Computed values

rock-salt indium(III) nitride(001) surface in Fm3̄m, #225, slab thickness = 7.0 Å / LDA (VWN) (remark: doubtful: it includes the strain energy of another functional's geometry) / surface energy: 1.1 J/m²
Al3BAs4 in R3m, (11-20) surface, 9.6 Å film / HSE06 hybrid DFT / electron affinity: 4.2 eV
BiSbSeTe₂, Zn dopant on a Sb site in a sheet, 14.3% Zn substitution / DFT (PBE) (remark: doubtful) / work function: 5.3 eV
chalcopyrite AgInSe2 in I-42d, (110) surface, 4.3 Å film / DFT-LDA / ionization energy: 5.9 eV